Crystal, Symmetry, System, Functional, Result
antiperovskite Sc3InN, -, -2% [111] uniaxial strain, HSE06 hybrid DFT, lowest zone-center optical phonon frequency (negative if imaginary) 155.3 1/cm
Ga3NAs2, P3m1, -, DFT-LDA, lowest zone-center optical phonon frequency (negative if imaginary) 52.70 1/cm
tetragonal LaCoAl5, P4/mmm, under 4.5 GPa, HSE06 hybrid DFT, lowest zone-center optical phonon frequency (negative if imaginary) 150.5 1/cm
ScIn3N4, P-43m, -, HSE06 hybrid DFT, lowest zone-center optical phonon frequency (negative if imaginary) 123.7 1/cm
monoclinic ScGe2SbTe5, Cm, -, PET-OMat-S (machine-learned potential), lowest zone-center optical phonon frequency (negative if imaginary) -45.21 1/cm
monoclinic In3Ga2P2As3, C2, at the lattice parameters of In3Ga2P2Sb3, PET-MAD-S 1.6 (machine-learned potential), lowest zone-center optical phonon frequency (negative if imaginary) 73.81 1/cm
cubic CuAgZn2, Fm-3m, -, HISS, lowest zone-center optical phonon frequency (negative if imaginary) 119.7 1/cm
LaGe2, I41/amd, on the lattice of LaSi2, PET-MAD-S 1.6 (machine-learned potential), lowest zone-center optical phonon frequency (negative if imaginary) 26.27 1/cm
VGeSb, I4mm, on the lattice of VGeAs, HSE06 hybrid DFT, lowest zone-center optical phonon frequency (negative if imaginary) 211.9 1/cm
tetragonal ZnPdAu6, I4/mmm, at the lattice parameters of CdPdAu6, r2SCAN meta-GGA, lowest zone-center optical phonon frequency (negative if imaginary) 42.17 1/cm
beta-WO3, Pbcn, "+1% [100] uniaxial strain, lateral dimensions fixed", HSE06 hybrid DFT, lowest zone-center optical phonon frequency (negative if imaginary) 52.83 1/cm
MnCo2AuN, P4/mmm, on the lattice of MnCo2CuN, r2SCAN meta-GGA, lowest zone-center optical phonon frequency (negative if imaginary) 153.5 1/cm
monoclinic Mg2CdHgZnTe5, Cm, -, SevenNet-l3i5 (machine-learned potential), lowest zone-center optical phonon frequency (negative if imaginary) 24.25 1/cm
tetragonal La2PtZnN, P4/mmm, -, r2SCAN meta-GGA, lowest zone-center optical phonon frequency (negative if imaginary) 19.14 1/cm
monoclinic AlInSe2, Cm, -, PET-OMAD-S (machine-learned potential), lowest zone-center optical phonon frequency (negative if imaginary) 40.72 1/cm
AuSb2, Pnnm, -, r2SCAN meta-GGA, lowest zone-center optical phonon frequency (negative if imaginary) 46.96 1/cm
rhombohedral AuCuF6, R-3, under +1.5% shear between [0001] and [11-20], PET-MAD-S 1.6 (machine-learned potential), lowest zone-center optical phonon frequency (negative if imaginary) 87.17 1/cm
trigonal Pd3PtAg2S6, P-3m1, -, HSE06 hybrid DFT, lowest zone-center optical phonon frequency (negative if imaginary) 40.13 1/cm
monoclinic Cu2In2Te3S, C2, -, r2SCAN meta-GGA, lowest zone-center optical phonon frequency (negative if imaginary) 55.56 1/cm
Mo2NiAl3, R-3m, -, DFT (PBEsol), lowest zone-center optical phonon frequency (negative if imaginary) 132.7 1/cm
GeSi3, P2/m, -0.5% biaxial strain in the (010) plane, r2SCAN meta-GGA, lowest zone-center optical phonon frequency (negative if imaginary) 83.13 1/cm
orthorhombic Zn3S2Se, Imm2, -, DFT (PBEsol), lowest zone-center optical phonon frequency (negative if imaginary) 74.34 1/cm; average κL at room temperature 20.25 W m-1 K-1; directionally averaged lattice thermal conductivity at room temperature without isotope scattering 21.51 W m-1 K-1
MoTaO4, P-421m, -, DFT (PBEsol), lowest zone-center optical phonon frequency (negative if imaginary) 105.2 1/cm
tetragonal KLaZr2O6, P4/mmm, -, DFT (PBEsol), lowest zone-center optical phonon frequency (negative if imaginary) -77.63 1/cm